Computed values

## Sr4Zn(101) slab [I4/m], 11.2-Å-thick slab
DFT-PBEsol results
N(E) within ~0.2 eV of E_F: 1.319 states/eV per atom